Formula  Symmetry  Functional  Result
CoZrY$_{2}$  Pnma, no. 62  r2SCAN  mean atoms-in-molecules (AIM) charge on Y 1.22 e; mean atoms-in-molecules (AIM) charge on Zr 0.04 e; mean atoms-in-molecules (AIM) charge on Co -2.47 e
NbTi$_{5}$  Amm2, no. 38  r2SCAN  mean atoms-in-molecules (AIM) charge on Ti 0.27 e; mean atoms-in-molecules (AIM) charge on Nb -1.36 e
BaAgLiF$_{6}$  P312, no. 149  r2SCAN  mean atoms-in-molecules (AIM) charge on Li 0.92 e; mean atoms-in-molecules (AIM) charge on Ag 1.58 e; mean atoms-in-molecules (AIM) charge on Ba 1.77 e; mean atoms-in-molecules (AIM) charge on F -0.71 e
SnNi$_{3}$  Pmmn, no. 59  r2SCAN  mean atoms-in-molecules (AIM) charge on Ni -0.18 e; mean atoms-in-molecules (AIM) charge on Sn 0.53 e
ZrBa$_{5}$N$_{4}$F$_{2}$  Amm2, no. 38  r2SCAN  mean atoms-in-molecules (AIM) charge on Ba 1.38 e; mean atoms-in-molecules (AIM) charge on Zr 2.16 e; mean atoms-in-molecules (AIM) charge on N -1.83 e; mean atoms-in-molecules (AIM) charge on F -0.88 e
RhPtCuSn  F-43m  r2SCAN  mean atoms-in-molecules (AIM) charge on Rh -0.43 e; mean atoms-in-molecules (AIM) charge on Pt -0.84 e; mean atoms-in-molecules (AIM) charge on Cu 0.29 e; mean atoms-in-molecules (AIM) charge on Sn 0.97 e
RbBaInAs2  C2/m  r²SCAN+rVV10  mean atoms-in-molecules (AIM) charge on Rb 0.73 e; mean atoms-in-molecules (AIM) charge on Ba 1.28 e; mean atoms-in-molecules (AIM) charge on In 0.65 e; mean atoms-in-molecules (AIM) charge on As -1.33 e
Sn$_{2}$In$_{3}$RuSc$_{3}$  P$\bar{6}$2m, no. 189  r2SCAN  mean atoms-in-molecules (AIM) charge on Sc 1.51 e; mean atoms-in-molecules (AIM) charge on Ru -1.45 e; mean atoms-in-molecules (AIM) charge on In -0.06 e; mean atoms-in-molecules (AIM) charge on Sn -1.44 e
YbSe$_{4}$Cl$_{6}$  P$\bar{1}$, no. 2  r²SCAN+rVV10  mean atoms-in-molecules (AIM) charge on Yb 1.98 e; mean atoms-in-molecules (AIM) charge on Se 0.36 e; mean atoms-in-molecules (AIM) charge on Cl -0.57 e
L21 SnCuRh$_{2}$  -  r2SCAN  mean atoms-in-molecules (AIM) charge on Rh -0.52 e; mean atoms-in-molecules (AIM) charge on Cu 0.22 e; mean atoms-in-molecules (AIM) charge on Sn 0.83 e
Zr$_{2}$CBi  R$\bar{3}$m, no. 166  r2SCAN  mean atoms-in-molecules (AIM) charge on Zr 1.60 e; mean atoms-in-molecules (AIM) charge on C -2.26 e; mean atoms-in-molecules (AIM) charge on Bi -0.93 e
Cr2MnRu  Pmmm  r2SCAN  mean atoms-in-molecules (AIM) charge on Cr 0.37 e; mean atoms-in-molecules (AIM) charge on Mn 0.37 e; mean atoms-in-molecules (AIM) charge on Ru -1.11 e
In$_{3}$Pd$_{6}$Mn  P2$_{1}$/m, no. 11  r2SCAN  mean atoms-in-molecules (AIM) charge on Mn 0.85 e; mean atoms-in-molecules (AIM) charge on Pd -0.48 e; mean atoms-in-molecules (AIM) charge on In 0.68 e
YMgAg  P-62m  r2SCAN  mean atoms-in-molecules (AIM) charge on Y 1.55 e; mean atoms-in-molecules (AIM) charge on Mg 1.22 e; mean atoms-in-molecules (AIM) charge on Ag -2.77 e
Mg$_{5}$Sc$_{4}$  I4/mmm, no. 139  r2SCAN  mean atoms-in-molecules (AIM) charge on Sc 0.66 e; mean atoms-in-molecules (AIM) charge on Mg -0.37 e
brannerite-type copper metavanadate  C2/m, no. 12  r²SCAN+U  mean atoms-in-molecules (AIM) charge on Cu 1.36 e; mean atoms-in-molecules (AIM) charge on V 2.34 e; mean atoms-in-molecules (AIM) charge on O -1.01 e